Simulation summary

Q: What does DFT (r2SCAN) give for the (121) surface of YCrO3 (space group Pnma) (remark: on (121), C next to Cr and Y, H to O)?
A: The energy of side-by-side CH4 dissociation products with the DFT functional chosen for the trial is -0.48 eV.